Calculations on rutile-type TiO2 with 1 Hf substituted for Ti per 8 formula units (stress-free, space group C2/m, the ideal rutile cell's axes a ≤ b, single domain at 0 K and fixed strain) with LDA (remark: the same calculation in r2SCAN+rVV10 missed its lab check; undoped rutile TiO2 comes out much too soft) yield a minimum principal static relative permittivity of 139, an intermediate principal static dielectric constant of 169 and a largest principal component of the total (electronic + ionic) static dielectric tensor of 256.

Calculations on Al/Ta co-substituted rutile TiO2 (1 Al and 1 Ta per 8 f.u., each replacing one Ti) (minimum-energy configuration among those tried, (110) film with in-plane lattice fixed to RuO2, SG Cm, ideal rutile axes a ≤ b, one domain, 0 K, constant strain) with r²SCAN+rVV10 with PBEsol's Born charges and ε∞ (remark: this method missed its lab check; for one orientation of the dopants; the cell is polar, so this may be a frozen ferroelectric's response; undoped rutile TiO2 comes out much too soft) yield a minimum principal static relative permittivity of 90.6, an intermediate principal static dielectric constant of 93.1 and a largest principal component of the total (electronic + ionic) static dielectric tensor of 152.

Calculations on anatase TiO2:Mg,Sb (1 Mg and 2 Sb at Ti sites, 8-formula-unit cell) (lowest-energy configuration in the search, zero-stress geometry, symmetry P2, a ≤ b along the parent anatase axes, single-domain crystal at constant strain, 0 K) with r²SCAN+rVV10 with PBEsol's Born charges and ε∞ (remark: this method missed its lab check) yield a minimum principal static relative permittivity of 16.3, an intermediate principal static dielectric constant of 26.0 and a largest principal component of the total (electronic + ionic) static dielectric tensor of 33.4.

Calculations on a perovskite cell of 8 SrTiO3 units with 4 of its strontium atoms replaced by calcium (one quasi-random cell, (001) film at +3% biaxial strain, space group Pm, pseudocubic axes a ≤ b, single domain at 0 K and fixed strain) with LDA (remark: the same calculation in r2SCAN+rVV10 missed its lab check; the perovskite cell's tilts and polarity may come from its cation order; for one orientation of the dopants; the cell is polar, so this may be a frozen ferroelectric's response; omits the quantum motion that keeps real SrTiO3 non-polar) yield a minimum principal static relative permittivity of 26.6, an intermediate principal static dielectric constant of 45.7 and a largest principal component of the total (electronic + ionic) static dielectric tensor of 62.7.

With GGA-PBEsol, we obtain for rutile TiO2 with 1 In for Ti and 1 Cl for O in 8 formula units (lowest arrangement found, stress-free, space group Cm, the ideal rutile cell's axes a ≤ b, single domain at 0 K and fixed strain) (remark: the same calculation in r2SCAN+rVV10 missed its lab check; the cell is polar, so this may be a frozen ferroelectric's response; undoped rutile TiO2 comes out much too soft) a minimum principal static relative permittivity of 22.2, an intermediate principal static dielectric constant of 49.6 and a largest principal component of the total (electronic + ionic) static dielectric tensor of 176.

With r²SCAN+rVV10 with PBEsol's Born charges and ε∞, we obtain for SrTiO3 in the perovskite structure with 1 La and 1 Al substituting for Sr and Ti, respectively, per 4 f.u. (lowest arrangement found, (001) film clamped to the lattice of SrRuO3, space group P1, pseudocubic axes a ≤ b, single domain at 0 K and fixed strain) (remark: this method missed its lab check; for one orientation of the dopants; the cell is polar, so this may be a frozen ferroelectric's response; omits the quantum motion that keeps real SrTiO3 non-polar) a minimum principal static relative permittivity of 55.9, an intermediate principal static dielectric constant of 167 and a largest principal component of the total (electronic + ionic) static dielectric tensor of 333.

Calculations on rutile TiO2 with 2 Ga for Ti and 2 Sb for Ti in 8 formula units (lowest arrangement found, stress-free, space group Cmmm, the ideal rutile cell's axes a ≤ b, single domain at 0 K and fixed strain) with GGA-PBEsol (remark: the same calculation in r2SCAN+rVV10 missed its lab check; undoped rutile TiO2 comes out much too soft) yield a minimum principal static relative permittivity of 22.8, an intermediate principal static dielectric constant of 32.1 and a largest principal component of the total (electronic + ionic) static dielectric tensor of 119.

Calculations on rock-salt MgO with 4 Ca for Mg in 16 formula units (one quasi-random cell, stress-free, space group P1, pseudocubic axes a ≤ b ≤ c, single domain at 0 K and fixed strain) with r²SCAN+rVV10 with PBEsol's Born charges and ε∞ (remark: this method missed its lab check; r2SCAN+rVV10 misses the rise in permittivity seen in real (Be,Mg)O films) yield a minimum principal static relative permittivity of 12.9, an intermediate principal static dielectric constant of 14.4 and a largest principal component of the total (electronic + ionic) static dielectric tensor of 15.7.

With GGA-PBEsol, we obtain for Y-doped rutile TiO2 with 2 Y replacing Ti and 1 O vacancy per 8 formula units (coherent (101) epitaxy on IrO2, most stable of the configurations tested, P1, ideal rutile setting, single-domain state at 0 K, strain held fixed) (remark: the same calculation in r2SCAN+rVV10 missed its lab check; the rutile cell is partly reconstructed; the cell is polar, so this may be a frozen ferroelectric's response; undoped rutile TiO2 comes out much too soft) a minimum principal static relative permittivity of 20.5, an intermediate principal static dielectric constant of 35.4 and a largest principal component of the total (electronic + ionic) static dielectric tensor of 72.9.

With LDA, we obtain for rutile TiO2 with 1 Pb for Ti and 1 O vacancy in 16 formula units (lowest arrangement found, stress-free, space group Cm, the ideal rutile cell's axes a ≤ b, single domain at 0 K and fixed strain) (remark: the same calculation in r2SCAN+rVV10 missed its lab check; the rutile cell is partly reconstructed; the rutile cell can't hold a distortion that may lower it; the cell is polar, so this may be a frozen ferroelectric's response; undoped rutile TiO2 comes out much too soft) a minimum principal static relative permittivity of 78.2, an intermediate principal static dielectric constant of 104 and a largest principal component of the total (electronic + ionic) static dielectric tensor of 241.

With GGA-PBEsol, we obtain for anatase TiO2:Y,Ta (1 Y and 1 Ta at Ti sites, 16-formula-unit cell) (lowest-energy configuration in the search, zero-stress geometry, symmetry P1, a ≤ b along the parent anatase axes, single-domain crystal at constant strain, 0 K) (remark: the same calculation in r2SCAN+rVV10 missed its lab check; the cell is polar, so this may be a frozen ferroelectric's response) a minimum principal static relative permittivity of 27.2, an intermediate principal static dielectric constant of 58.2 and a largest principal component of the total (electronic + ionic) static dielectric tensor of 66.3.

With r²SCAN+rVV10 with PBEsol's Born charges and ε∞, we obtain for rocksalt MgO with 4 Mg replaced by Ba in a supercell of 16 formula units (one SQS supercell relaxed to zero stress, P1 symmetry, apc ≤ bpc ≤ cpc, monodomain, fixed-strain response at T = 0 K) (remark: this method missed its lab check; the rock-salt cell is probably only metastable; the rock-salt cell is partly reconstructed; r2SCAN+rVV10 misses the rise in permittivity seen in real (Be,Mg)O films) a minimum principal static relative permittivity of 12.2, an intermediate principal static dielectric constant of 13.3 and a largest principal component of the total (electronic + ionic) static dielectric tensor of 18.4.

Calculations on the perovskite compound LaAlO3 (epitaxial (110) film at 0% misfit strain, C2/c symmetry, apc ≤ bpc, single-domain state at 0 K, strain held fixed) with GGA-PBEsol (remark: not checked against measurements; its symmetry isn't settled) yield a minimum principal static relative permittivity of 25.2, an intermediate principal static dielectric constant of 25.3 and a largest principal component of the total (electronic + ionic) static dielectric tensor of 30.2.

With LDA, we obtain for Sc-doped rutile TiO2 with 2 Sc replacing Ti and 1 O vacancy per 8 formula units (epitaxial (001) film at -2% biaxial strain, lowest in energy of the configurations tested, Imm2, referred to ideal rutile axes, a ≤ b, mechanically clamped monodomain at 0 K) (remark: the same calculation in r2SCAN+rVV10 missed its lab check; undoped rutile TiO2 comes out much too soft) a minimum principal static relative permittivity of 25.0, an intermediate principal static dielectric constant of 41.2 and a largest principal component of the total (electronic + ionic) static dielectric tensor of 46.7.

With LDA, we obtain for a rutile TiO2/HfO2 (001) superlattice (3 and 1 cation planes in turn, stress-free, space group Imma, the ideal rutile cell's axes a ≤ b, single domain at 0 K and fixed strain) (remark: the same calculation in r2SCAN+rVV10 missed its lab check; undoped rutile TiO2 comes out much too soft) a minimum principal static relative permittivity of 40.0, an intermediate principal static dielectric constant of 89.3 and a largest principal component of the total (electronic + ionic) static dielectric tensor of 195.

Calculations on Al-doped rutile TiO2 with 2 Al replacing Ti and 1 O vacancy per 8 formula units (coherent (100) epitaxy on RuO2, most stable of the configurations tested, P1, ideal rutile setting, single-domain state at 0 K, strain held fixed) with GGA-PBEsol (remark: the same calculation in r2SCAN+rVV10 missed its lab check; functionals give different space groups; the cell is polar, so this may be a frozen ferroelectric's response; undoped rutile TiO2 comes out much too soft) yield a minimum principal static relative permittivity of 28.0, an intermediate principal static dielectric constant of 33.9 and a largest principal component of the total (electronic + ionic) static dielectric tensor of 63.7.

With LDA, we obtain for perovskite BaTiO3 with 2 Nb for Ti and 1 Ba vacancy in 8 formula units (lowest arrangement found, stress-free, space group Cm, pseudocubic axes a ≤ b ≤ c, single domain at 0 K and fixed strain) (remark: the same calculation in r2SCAN+rVV10 missed its lab check; the cell is polar, so this may be a frozen ferroelectric's response) a minimum principal static relative permittivity of 80.0, an intermediate principal static dielectric constant of 120 and a largest principal component of the total (electronic + ionic) static dielectric tensor of 140.

Calculations on a periodic anatase TiO2/HfO2 (100) heterostructure (1 and 1 cation planes in turn, stress-free, space group P21/m, the ideal anatase cell's axes, single domain at 0 K and fixed strain) with LDA (remark: the same calculation in r2SCAN+rVV10 missed its lab check) yield a minimum principal static relative permittivity of 12.9, an intermediate principal static dielectric constant of 30.6 and a largest principal component of the total (electronic + ionic) static dielectric tensor of 41.8.

With LDA, we obtain for Ga-doped rutile TiO2 with 2 Ga replacing Ti and 1 O vacancy per 8 formula units (pseudomorphic (110) film on IrO2, lowest-energy arrangement identified, space group P1, parent rutile axes, a ≤ b, single-domain constant-strain response at 0 K) (remark: the same calculation in r2SCAN+rVV10 missed its lab check; for one orientation of the dopants; the cell is polar, so this may be a frozen ferroelectric's response; undoped rutile TiO2 comes out much too soft) a minimum principal static relative permittivity of 43.1, an intermediate principal static dielectric constant of 71.7 and a largest principal component of the total (electronic + ionic) static dielectric tensor of 111.

With LDA, we obtain for Ruddlesden-Popper Sr3Ti2O7 in which La occupies 1 of the Sr sites and Al occupies 1 of the Ti sites in each 2-formula-unit cell (lowest arrangement found, stress-free, space group Pm, the ideal Ruddlesden-Popper cell's axes a ≤ b, single domain at 0 K and fixed strain) (remark: the same calculation in r2SCAN+rVV10 missed its lab check; a very soft mode makes the permittivity uncertain along one axis; functionals disagree on whether it's polar; its symmetry isn't settled) a minimum principal static relative permittivity of 28.4, an intermediate principal static dielectric constant of 62.7 and a largest principal component of the total (electronic + ionic) static dielectric tensor of 147.

Calculations on Al-doped rutile TiO2 with 2 Al replacing Ti and 1 O vacancy per 16 formula units (lowest-energy arrangement considered, 0% biaxial epitaxial strain, (110) film, space group Cm, ideal rutile axes ordered a ≤ b, single-domain state at 0 K with strain held fixed) with GGA-PBEsol (remark: the same calculation in r2SCAN+rVV10 missed its lab check; functionals disagree on whether it's polar; for one orientation of the dopants; the cell is polar, so this may be a frozen ferroelectric's response; undoped rutile TiO2 comes out much too soft) yield a minimum principal static relative permittivity of 71.3, an intermediate principal static dielectric constant of 154 and a largest principal component of the total (electronic + ionic) static dielectric tensor of 292.

Calculations on In/V co-substituted rutile TiO2 (1 In and 1 V per 8 f.u., each replacing one Ti) (lowest-energy arrangement identified, unstressed, P1, a ≤ b in the ideal rutile setting, single-domain constant-strain response at 0 K) with LDA (remark: the same calculation in r2SCAN+rVV10 missed its lab check; the cell is polar, so this may be a frozen ferroelectric's response; undoped rutile TiO2 comes out much too soft) yield a minimum principal static relative permittivity of 49.8, an intermediate principal static dielectric constant of 61.4 and a largest principal component of the total (electronic + ionic) static dielectric tensor of 73.1.

Calculations on Ga-doped rutile TiO2 with 2 Ga replacing Ti and 1 O vacancy per 8 formula units (lowest-energy configuration found, (001) film under +2% biaxial strain, space group P1, ideal rutile axes with a ≤ b, single domain, constant strain, 0 K) with r²SCAN+rVV10 with PBEsol's Born charges and ε∞ (remark: this method missed its lab check; the cell is polar, so this may be a frozen ferroelectric's response; undoped rutile TiO2 comes out much too soft) yield a minimum principal static relative permittivity of 49.5, an intermediate principal static dielectric constant of 88.4 and a largest principal component of the total (electronic + ionic) static dielectric tensor of 131.

Calculations on a perovskite cell of 8 BaTiO3 units with 1 of its titanium atoms replaced by zirconium (unstressed R3m cell, pseudocubic setting a ≤ b ≤ c, monodomain, constant strain, 0 K) with r²SCAN+rVV10 with PBEsol's Born charges and ε∞ (remark: this method missed its lab check; the cell is polar, so this may be a frozen ferroelectric's response) yield a minimum principal static relative permittivity of 29.3, an intermediate principal static dielectric constant of 46.4 and a largest principal component of the total (electronic + ionic) static dielectric tensor of 46.4.